{"formula": "Ga2Co2RhIrHf2", "sg": "P-4m2", "xc": "r²SCAN", "density of states N(E) averaged over approximately EF ± 0.4 eV [states/eV per atom]": 0.271, "spin polarization near EF [%]": 84.45, "maximum atom-resolved spin moment [μB]": 1.232}
{"formula": "LaTi2Rh2", "sg": "I4/mmm", "case": "neutral Ti vacancy, 25-atom cell", "xc": "r2SCAN+SOC", "density of states N(E) averaged over approximately EF ± 0.4 eV [states/eV per atom]": 0.914}
{"formula": "NiAg2Cu2Al5", "sg": "Cm", "xc": "optB86b-vdW", "density of states N(E) averaged over approximately EF ± 0.4 eV [states/eV per atom]": 0.247}
{"formula": "Cu4La2GeP3", "sg": "P-4m2", "xc": "r2SCAN+SOC", "density of states N(E) averaged over approximately EF ± 0.4 eV [states/eV per atom]": 0.162}
{"formula": "Cs2TaClBr5", "sg": "I4mm", "xc": "LAK", "density of states N(E) averaged over approximately EF ± 0.4 eV [states/eV per atom]": 0.790}
{"formula": "SnZn3Pt4Ca2", "sg": "P-4m2", "case": "substitutional In impurity at the Zn site (5-fold site), 1 in every 12 substituted", "xc": "SOGGA", "density of states N(E) averaged over approximately EF ± 0.4 eV [states/eV per atom]": 0.361}
{"formula": "MgHf5Ir6", "sg": "C2/m", "case": "Pt substituting for Ir (next to 6 Hf, 4 Ir and 2 Mg), 1 in 12", "xc": "r2SCAN+rVV10", "density of states N(E) averaged over approximately EF ± 0.4 eV [states/eV per atom]": 0.526}
{"formula": "Ag3Pt13", "sg": "Amm2", "case": "neutral Ag vacancy (next to 2 Ag and 10 Pt), 32-atom supercell", "xc": "HSE", "density of states N(E) averaged over approximately EF ± 0.4 eV [states/eV per atom]": 0.859}